{"compound": "Mg4Pd5Sn6", "space_group": "R3m", "method": "DFT (r2SCAN)", "⟨q_Bader⟩(Mg) [e]": 1.58, "⟨q_Bader⟩(Pd) [e]": -1.41, "⟨q_Bader⟩(Sn) [e]": 0.12}